| Compound | Symmetry | Case | Method | Remark | Trap level Et − Ev (+/0) [eV] | Trap depth Ec − Et (+/0) [eV] |
|---|---|---|---|---|---|---|
| CuMg2InS4 | I-42m | Al on Mg's site | DD-RSH-CAM | further charges may be stable | 3.28 | 0.05 |